DFT results

compound	theory	magnetization M [μB/atom]
cubic perovskite barium plutonate	r²SCAN	0.00